Computed values

* RuSi (space group Pm-3m), vacancy-mediated niobium diffusion, occupying the Si lattice site, associated with a missing Si atom: r2SCAN meta-GGA (remark: not checked against measurements; activation energies built on it missed their lab check) migration barrier (in all three dimensions) 4.20 eV, top of the highest hop in which the guest moves (above the lowest guest-vacancy pair) 4.20 eV
* diffusion of the pair of substitutional S and a vacancy on Al sites in bulk CsCl-type NiAl: DFT (PBEsol) (remark: not checked against measurements; the defect's lowest form includes an antisite, and might come apart) migration barrier 2.18 eV
* V2N (space group P-31m), interstitial molybdenum diffusion: RPBE on r2SCAN geometries (remark: not checked against measurements) migration barrier (within the (001) plane) 1.19 eV, migration barrier (in all three dimensions) 1.54 eV, solution energy at the highest saddle (against bulk Mo) 7.30 eV
* TaB2 (space group P6/mmm), vacancy-mediated zinc diffusion, occupying the Ta lattice site, associated with a missing Ta atom: RPBE on r2SCAN geometries (remark: not checked against measurements; an upper bound; activation energies built on it missed their lab check) migration barrier (within the (001) plane) 5.13 eV, upper bound on the migration barrier (in all three dimensions) 7.36 eV, top of the highest hop in which the guest moves (above the lowest guest-vacancy pair) 0.07 eV
* transport of a substitutional Cu atom with an accompanying vacancy on the Ru sublattice along the Σ3 (111)[1-10] symmetric tilt grain boundary of CsCl-prototype RuAl: r2SCAN meta-GGA (remark: not checked against measurements) migration barrier (along [1-10]) 2.63 eV, migration barrier (along [11-2]) 2.63 eV, migration barrier in the easiest direction minus the bulk's 0.36 eV, migration barrier in the easiest direction minus the bulk's, plus the segregation energy -0.50 eV
* IrO2 (space group P42/mnm), Pd migration by the vacancy mechanism, on Ir's site, paired with a vacancy of Ir: PBEsol on r2SCAN geometries (remark: not checked against measurements; a structure wasn't relaxed in its final electronic state; activation energies built on it missed their lab check) migration barrier (along [110]) 4.44 eV, upper bound on the migration barrier (in all three dimensions) 4.49 eV, top of the highest hop in which the guest moves (above the lowest guest-vacancy pair) 3.19 eV
* diffusion of the interstitial N along the (101) twin boundary in MnP-type NiSi: RPBE (remark: not checked against measurements; some host atoms leave their sites in the lowest form) migration barrier (along [-101]) 1.64 eV
* Ag (space group Fm-3m), vacancy-mediated iridium diffusion, occupying the Ag lattice site, associated with a missing Ag atom: r2SCAN meta-GGA (remark: not checked against measurements) migration barrier (in all three dimensions) 1.49 eV, top of the highest hop in which the guest moves (above the lowest guest-vacancy pair) 1.49 eV, solute-vacancy binding energy (positive if they attract) 0.04 eV
* diffusion of the pair of substitutional B and a vacancy on Si sites along the (011) twin boundary in C54 TiSi2, in the a<b<c setting: RPBE (remark: not checked against measurements) migration barrier (along [100]) 1.18 eV, migration barrier (along [01-1]) 0.83 eV, migration barrier in the easiest direction minus the bulk's -0.04 eV, migration barrier in the easiest direction minus the bulk's, plus the segregation energy -0.50 eV
* CoSi2 (space group Fm-3m), Ga migration by the vacancy mechanism, on Si's site, paired with a vacancy of Si: PBEsol on r2SCAN geometries (remark: not checked against measurements; a structure wasn't relaxed in its final electronic state; a saddle isn't fully relaxed; an upper bound; activation energies built on it missed their lab check) migration barrier (in all three dimensions) 1.62 eV, top of the highest hop in which the guest moves (above the lowest guest-vacancy pair) 1.06 eV
* HfB2 (space group P6/mmm), Co migration by the vacancy mechanism, on Hf's site, paired with a vacancy of Hf: optB86b-vdW on r2SCAN geometries (remark: not checked against measurements; an upper bound; activation energies built on it missed their lab check) migration barrier (within the (001) plane) 4.55 eV, top of the highest hop in which the guest moves (above the lowest guest-vacancy pair) 1.42 eV
* fluorite CaF2, titanium–vacancy pair moving on the calcium sublattice, path: the lowest for long-range travel, charge 0: DFT (PBEsol) (remark: not checked against measurements) migration barrier 1.61 eV
* Hf (space group P63/mmc), interstitial silicon diffusion: PBEsol on r2SCAN geometries (remark: not checked against measurements; activation energies built on it missed their lab check) migration barrier (within the (001) plane) 0.83 eV, migration barrier (in all three dimensions) 1.24 eV
* W2C (space group P-31m), vacancy-mediated zirconium diffusion, occupying the W lattice site, associated with a missing W atom: optB86b-vdW on r2SCAN geometries (remark: not checked against measurements; activation energies built on it missed their lab check) migration barrier (within the (001) plane) 3.06 eV, upper bound on the migration barrier (in all three dimensions) 3.16 eV, top of the highest hop in which the guest moves (above the lowest guest-vacancy pair) 2.66 eV
* Ti2AlC (space group P63/mmc), interstitial magnesium diffusion: RPBE on r2SCAN geometries (remark: not checked against measurements) migration barrier (within the (001) plane) 0.22 eV, upper bound on the migration barrier (in all three dimensions) 7.22 eV, solution energy at the highest saddle (against bulk Mg) 2.10 eV
* Ti2CN (space group I41/amd), vacancy-mediated tantalum diffusion, ordered alloy, substitutional on the Ti site, paired with a Ti vacancy: PBEsol on r2SCAN geometries (remark: not checked against measurements; activation energies built on it missed their lab check) migration barrier (along [100]) 4.99 eV, upper bound on the migration barrier (in all three dimensions) 5.75 eV, top of the highest hop in which the guest moves (above the lowest guest-vacancy pair) 4.99 eV
* MoP (space group P-6m2), Ge migration by the vacancy mechanism, on Mo's site, paired with a vacancy of Mo: r2SCAN meta-GGA (remark: not checked against measurements; a structure wasn't relaxed in its final electronic state; an upper bound; activation energies built on it missed their lab check) migration barrier (within the (001) plane) 3.79 eV, upper bound on the migration barrier (in all three dimensions) 4.71 eV, top of the highest hop in which the guest moves (above the lowest guest-vacancy pair) 3.76 eV
* HfC (space group Fm-3m), vacancy-mediated zinc diffusion, occupying the Hf lattice site, associated with a missing Hf atom: RPBE on r2SCAN geometries (remark: not checked against measurements; activation energies built on it missed their lab check) migration barrier (in all three dimensions) 5.29 eV, top of the highest hop in which the guest moves (above the lowest guest-vacancy pair) 2.54 eV
* IrAl (space group Pm-3m), vacancy-mediated titanium diffusion, occupying the Ir lattice site, associated with a missing Ir atom: PBEsol on r2SCAN geometries (remark: not checked against measurements; an upper bound; activation energies built on it missed their lab check) migration barrier (in all three dimensions) 4.78 eV, top of the highest hop in which the guest moves (above the lowest guest-vacancy pair) 2.27 eV
* VN (space group P-6m2), vacancy-mediated tin diffusion, occupying the V lattice site, associated with a missing V atom: RPBE on r2SCAN geometries (remark: not checked against measurements; a structure wasn't relaxed in its final electronic state; activation energies built on it missed their lab check) migration barrier (within the (001) plane) 2.56 eV, upper bound on the migration barrier (in all three dimensions) 2.77 eV, top of the highest hop in which the guest moves (above the lowest guest-vacancy pair) 1.40 eV
* V2AlC (space group P63/mmc), interstitial cadmium diffusion: PBEsol on r2SCAN geometries (remark: not checked against measurements) migration barrier (within the (001) plane) 0.21 eV, upper bound on the migration barrier (in all three dimensions) 7.94 eV, solution energy at the highest saddle (against bulk Cd) 4.83 eV
* Ti3SiC2 (space group P63/mmc), interstitial zinc diffusion: RPBE on r2SCAN geometries (remark: not checked against measurements) migration barrier (within the (001) plane) 0.16 eV, upper bound on the migration barrier (in all three dimensions) 7.05 eV, solution energy at the highest saddle (against bulk Zn) 1.51 eV
* ZrB2 (space group P6/mmm), interstitial sodium diffusion: PBEsol on r2SCAN geometries (remark: not checked against measurements) migration barrier (within the (001) plane) 0.76 eV, migration barrier (in all three dimensions) 2.03 eV
* cubic Sc2O3 (space group Ia-3), In migration by the interstitial mechanism, path: the lowest for long-range travel, charge +1: DFT (PBEsol) (remark: not checked against measurements) migration barrier 1.45 eV